Task: estimate the r2SCAN shifted to the HSE06 gap result for monoclinic lanthanum beryllium oxide La2Be2O5 (space group C2/c).
Answer: energy at which direct absorption first reaches 1 per micrometre 5.84 eV, calculated absorption onset energy minus bandgap 0.17 eV, energy at which direct absorption first reaches 10 per micrometre 6.41 eV, linear absorption coefficient (direct transitions, 589 nm) 0.00 per μm and theoretical maximum power conversion efficiency of a 0.5 μm thick solar cell from direct absorption 0.0 %

Task: estimate the r2SCAN meta-GGA result for BaAg3In4 (space group P4/mmm).
Answer: G 17.3 GPa, elastic modulus 46.8 GPa, Poisson's ratio (μ) 0.35, calculated density 7.41 g/cm^3, modulus of hydrostatic compression 51.3 GPa and elastic anisotropy (universal index) 0.76

Q: What does r2SCAN with spin–orbit coupling give for LaBi2O4At (space group P4/mmm)?
A: The energy separation of the spin-split valence bands is 0.00 meV, the valence-band spin-splitting coefficient α is 0.00 eV Å, the magnitude of the conduction-band spin splitting is 0.00 meV and the conduction-band spin-splitting constant α is 0.00 eV Å.

Q: What does r2SCAN+rVV10 give for trigonal lead cadmium chloride PbCd2Cl6 (space group P-31m)?
A: The G is 11.8 GPa, the elastic modulus is 32.3 GPa, the Poisson's ratio (μ) is 0.37, the calculated density is 4.42 g/cm^3, the modulus of hydrostatic compression is 39.3 GPa and the elastic anisotropy (universal index) is 1.3.

Q: What does r2SCAN meta-GGA give for PuHSe (space group P-6m2)?
A: The spontaneous magnetization is 1.09 T and the Fermi-level spin polarization is 100 %.

Task: estimate the r2SCAN with spin–orbit coupling result for tetragonal CoNiRh2 intermetallic (space group P4/mmm).
Answer: MCA constant 1.88 MJ/m³, MAE 0.29 meV per magnetic atom, anisotropy field 4.2 T, magnetic hardness parameter κ 1.38, theoretical limit of the magnetic energy product (BH)_max 248 kJ/m³ and net spin magnetization 1.12 T

Q: What does r2SCAN+rVV10 give for Ba6BiSb2P (space group P21/c)?
A: The number of electrons in occupied 5p states per Ba atom is 6.0, the VBM-referenced center of mass of the occupied Ba 5p partial DOS is -13.31 eV, the number of electrons in occupied 6s states per Bi atom is 1.8, the VBM-referenced center of mass of the occupied Bi 6s partial DOS is -9.12 eV, the number of electrons in occupied 6p states per Bi atom is 5.0 and the VBM-referenced center of mass of the occupied Bi 6p partial DOS is -0.56 eV.

Task: estimate the r2SCAN meta-GGA result for Sr2Cu4As3P (space group P-4m2).
Answer: interband ε_2 averaged over 800–2500 nm 18

Q: What does r2SCAN meta-GGA give for Sc2Zn3Al3 (space group Pm)?
A: The nearest-neighbour spacing d(Al–Al) is 2.76 Å, the nearest-neighbour bond length d(Zn–Al) is 2.76 Å and the nearest-neighbour bond length d(Sc–Zn) is 2.82 Å.

Q: What does r2SCAN meta-GGA give for monoclinic Sc6SnGe2S3 (space group C2/m)?
A: The heat of formation is -1.44 eV/atom.

Task: estimate the r2SCAN meta-GGA result for SrMnGe3 (space group P63/mmc).
Answer: principal component of the electric field gradient at the strontium site 1.54 ×10²¹ V/m², EFG asymmetry parameter η at the Sr site 0.00, magnitude of the Sr quadrupole coupling constant 11.3 MHz, highest Sr NQR frequency 1.89 MHz, principal component of the electric field gradient at the manganese site -1.35 ×10²¹ V/m² and EFG asymmetry parameter η at the Mn site 0.00

Task: estimate the r2SCAN meta-GGA result for tetragonal rubidium lanthanum fluoride RbLaF4 (space group P4/mmm).
Answer: magnitude of the La quadrupole coupling constant 34.2 MHz, highest La NQR frequency 7.32 MHz, principal component of the electric field gradient at the fluorine site 2.15 ×10²¹ V/m² and EFG asymmetry parameter η at the F site 1